{"compound": "ordered Sr₀.₅Ca₀.₅", "space_group": "No. 166", "system": "same cell size and shape as BaCa", "method": "DFT (r2SCAN)", "nearest-neighbor distance averaged over all atoms [Å]": 4.186, "average of the 12 shortest interatomic distances from the Sr site [Å]": 4.214}
{"compound": "eta-Mn₃N₂", "method": "DFT (r2SCAN)", "a [Å]": 2.962, "lattice constant c [Å]": 12.05, "D_calc [g/cc]": 6.056, "nearest-neighbor distance averaged over all atoms [Å]": 1.994, "minimum distance from N to its nearest neighbors [Å]": 1.932, "maximum distance from N to its first-shell neighbors [Å]": 2.096, "observed": "a = 2.974, c = 12.126 Å (tetragonal)"}
{"compound": "NbRhGe", "space_group": "No. 216", "system": "under uniaxial strain of +0.5% in the [110] direction", "method": "MS0", "ΔE vs. the undeformed cell [meV per atom]": 0.279, "σ (uniaxial, tension positive) [GPa]": 1.051}
{"compound": "C₆H₄ClNO₂", "space_group": "No. 1", "system": "at 2 gigapascals", "method": "HSE06+D3(BJ)", "min. optical phonon freq. at Γ (imag. as negative) [1/cm]": 74.01}
{"compound": "Hf₃TaPd₂", "space_group": "No. 99", "method": "DFT (PBEsol)", "min. optical phonon freq. at Γ (imag. as negative) [1/cm]": 56.55}
{"compound": "ReB2-type RuB2", "space_group": "P63/mmc", "system": "+2% uniaxial strain along [0001]", "method": "r2SCAN+SOC", "N(E) within ~0.2 eV of EF [states/eV per atom]": 0.345, "σ (uniaxial, tension positive) [GPa]": 14.84}
{"compound": "ZnSnBi₂", "space_group": "No. 122", "system": "under uniaxial strain of +0.75% in the [001] direction", "method": "DFT (LDA)", "atomic volume [Å³ per atom]": 33}
{"compound": "HgZn₄S₂Te₃", "space_group": "No. 160", "method": "MACE-MPA-0 (machine-learned potential)", "atomic volume [Å³ per atom]": 27}
{"compound": "FrYS₂", "space_group": "No. 194", "method": "HSE06+BSE", "real part of the complex refractive index at 589 nm with excitonic effects": 2.425}
{"compound": "La₄P₃Se", "space_group": "No. 139", "system": "same cell size and shape as Y₄P₃Se", "method": "vdW-DF", "N(E) within ~0.2 eV of EF [states/eV per atom]": 0.243}
{"compound": "Pt2NiGe", "space_group": "Fmmm", "method": "DFT (PBEsol)", "formation energy from the elements [eV atom⁻¹]": -0.4}
{"compound": "Rb2TeO4", "space_group": "I4/mmm", "method": "DFT (PBEsol)", "bulk modulus K [GPa]": 59}